Computed values

With rSCAN, we obtain for Mg2HgO3 in P2/m an absorption edge at α = 10 μm⁻¹ of 2.572 eV, a power reflection coefficient at 589 nm of 18.23 %, a n(589 nm) of 2.452, an extinction coefficient κ (λ = 589 nm) of 0.277, a n(193 nm) of 1.601 and an extinction coefficient κ (λ = 193 nm) of 0.854.
With r2SCAN, we obtain for wolframite-type gallium tantalate an absorption edge at α = 10 μm⁻¹ of 4.648 eV, a power reflection coefficient at 589 nm of 14.58 %, a n(589 nm) of 2.236, an extinction coefficient κ (λ = 589 nm) of 0.000, a n(193 nm) of 2.079 and an extinction coefficient κ (λ = 193 nm) of 1.282.
With HSE06, we obtain for monoclinic ZnHgV2O7 in C2, monoclinic (C2-ordered, unlike-pair fraction 100%) an absorption edge at α = 10 μm⁻¹ of 3.897 eV, a power reflection coefficient at 589 nm of 14.59 %, a n(589 nm) of 2.236, an extinction coefficient κ (λ = 589 nm) of 0.000, a n(193 nm) of 2.328 and an extinction coefficient κ (λ = 193 nm) of 1.170.
Calculations on orthorhombic PbCdSe2 in Pmc21, orthorhombic with r2SCAN yield an absorption edge at α = 10 μm⁻¹ of 2.484 eV, a power reflection coefficient at 589 nm of 28.21 %, a n(589 nm) of 3.264, an extinction coefficient κ (λ = 589 nm) of 0.081, a n(193 nm) of 1.563 and an extinction coefficient κ (λ = 193 nm) of 1.639.
With HSE06, we obtain for monoclinic ordered CdSnS1.5Te0.5 in Cm, monoclinic (constrained to the Pb2Sn2S3Te lattice) an absorption edge at α = 10 μm⁻¹ of 1.719 eV, a power reflection coefficient at 589 nm of 50.20 %, a n(589 nm) of 4.966, an extinction coefficient κ (λ = 589 nm) of 2.072, a n(193 nm) of 1.287 and an extinction coefficient κ (λ = 193 nm) of 1.864.
With Hartree-Fock, we obtain for orthorhombic Na2CdBr4 in Cmmm, orthorhombic (uniaxially strained by -1.5% along [001]) an absorption edge at α = 10 μm⁻¹ of 11.47 eV, a power reflection coefficient at 589 nm of 4.036 %, a n(589 nm) of 1.503, an extinction coefficient κ (λ = 589 nm) of 0.000, a n(193 nm) of 1.571 and an extinction coefficient κ (λ = 193 nm) of 0.000.
Calculations on orthorhombic PbAg2GeO4 in I222, orthorhombic with r2SCAN yield an absorption edge at α = 10 μm⁻¹ of 2.549 eV, a power reflection coefficient at 589 nm of 20.66 %, a n(589 nm) of 2.633, an extinction coefficient κ (λ = 589 nm) of 0.278, a n(193 nm) of 1.502 and an extinction coefficient κ (λ = 193 nm) of 1.140.
With rSCAN, we obtain for tetragonal Ba3Pb5O8 in I4mm, tetragonal an absorption edge at α = 10 μm⁻¹ of 2.818 eV, a power reflection coefficient at 589 nm of 21.70 %, a n(589 nm) of 2.744, an extinction coefficient κ (λ = 589 nm) of 0.006, a n(193 nm) of 1.599 and an extinction coefficient κ (λ = 193 nm) of 1.578.
Calculations on zinc-blende tin(II) telluride with r2SCAN yield an absorption edge at α = 10 μm⁻¹ of 1.001 eV, a power reflection coefficient at 589 nm of 30.24 %, a n(589 nm) of 3.041, an extinction coefficient κ (λ = 589 nm) of 1.052, a n(193 nm) of 0.834 and an extinction coefficient κ (λ = 193 nm) of 1.694. As measured, SnTe (Fm-3m) has a refractive index of 6.5 (at 1000 nm, 298 K).
Calculations on monoclinic SiAsS3 in C2/m, monoclinic with GW (G₀W₀@PBE) yield an absorption edge at α = 10 μm⁻¹ of 2.907 eV, a power reflection coefficient at 589 nm of 27.33 %, a n(589 nm) of 3.191, an extinction coefficient κ (λ = 589 nm) of 0.000, a n(193 nm) of 1.586 and an extinction coefficient κ (λ = 193 nm) of 1.382.
With HSE06, we obtain for orthorhombic Cu2ZnSiSe4 (copper zinc silicon selenide) in Pmn21, orthorhombic (P = 2 GPa) an absorption edge at α = 10 μm⁻¹ of 3.315 eV, a power reflection coefficient at 589 nm of 24.26 %, a n(589 nm) of 2.941, an extinction coefficient κ (λ = 589 nm) of 0.031, a n(193 nm) of 2.613 and an extinction coefficient κ (λ = 193 nm) of 1.568.
Calculations on monoclinic GaBr2 (gallium dibromide) in C2/m, monoclinic (P = 6 GPa) with GW (G₀W₀@r2SCAN) yield an absorption edge at α = 10 μm⁻¹ of 4.895 eV, a power reflection coefficient at 589 nm of 13.00 %, a n(589 nm) of 2.128, an extinction coefficient κ (λ = 589 nm) of 0.000, a n(193 nm) of 2.510 and an extinction coefficient κ (λ = 193 nm) of 0.988.